Crystal  Symmetry  Case  Method  Cleavage energy [J/m2]
monoclinic TlAu3O6  C2/m, No. 12  atomically thin sheet, 1-layer slab  r2SCAN+D3(BJ)  0.55